Task: estimate the r2SCAN+D3(BJ) result for the (010) Zn₂SiO₄ surface (space group No. 55) (14.0 Å film).
Answer: surface energy 1.43 J/m2

Q: What does r²SCAN give for the (010) surface of TaNbSb2 (space group Imm2) (7.5 Å film) (remark: doubtful: it includes the strain energy of another functional's geometry)?
A: The surface energy is 1.75 J/m2.

Q: What does PET-OMat-S (machine-learned potential) give for the (001) Ta₂NbC₃ surface (space group No. 71) (14.3 Å film)?
A: The surface energy is 2.91 J/m2.

Q: What does SevenNet-0 (machine-learned potential) give for the (100) surface of BaSrZr2O6 (space group I-42m) (5.8 Å film)?
A: The surface energy is 0.82 J/m2.

Task: estimate the MACE-MPA-0 (machine-learned potential) result for the (101) surface of Ta2Co (space group I4/mcm) (9.5 Å film).
Answer: surface energy 2.56 J/m2

Q: What does PET-OMat-S (machine-learned potential) give for the (110) TiN surface (8.9 Å film)?
A: The surface energy is 2.65 J/m2.

Q: What does r²SCAN give for the (100) PtNiSi₂ surface (space group No. 31) (7.0 Å film)?
A: The surface energy is 1.74 J/m2.

Q: What does GGA-PBE give for the (11-20) LiBiO₃ surface (space group No. 167) (10.9 Å film)?
A: The surface energy is 0.98 J/m2.

Task: estimate the AM05 result for the (11-20) Cd₂Hg₂SeTe₃ surface (space group No. 156) (4.5 Å film) (remark: doubtful: it includes the strain energy of another functional's geometry).
Answer: surface energy 0.15 J/m2

Q: What does SevenNet-0 (machine-learned potential) give for the (100) surface of epsilon-Ti2N (space group P42/mnm) (9.9 Å film)?
A: The surface energy is 2.46 J/m2.

Task: estimate the r²SCAN result for the (110) ordered PbS₀.₅Se₀.₅ surface (space group No. 10) (11.0 Å film).
Answer: surface energy 0.41 J/m2

Q: What does DFT-LDA give for the (010) ordered PtIn₁.₅Al₀.₅ surface (space group No. 65) (18.8 Å film) (remark: doubtful: it includes the strain energy of another functional's geometry)?
A: The surface energy is 1.46 J/m2.

Q: What does GGA-PBEsol give for the (11-20) MgCdZnO₃ surface (space group No. 156) (7.7 Å film)?
A: The surface energy is 1.56 J/m2.

Task: estimate the GGA-PBE result for the (11-20) Cd₂Be₂S₃Te surface (space group No. 156) (9.8 Å film).
Answer: surface energy -0.22 J/m2

Q: What does SevenNet-0 (machine-learned potential) give for the (10-10) CuSe surface (space group No. 194) (10.1 Å film)?
A: The surface energy is 0.28 J/m2.

Q: What does DFT-LDA give for the (001) surface of Ga2Ge2O7 (space group C2/c) (9.3 Å film) (remark: doubtful: it includes the strain energy of another functional's geometry)?
A: The surface energy is 1.06 J/m2.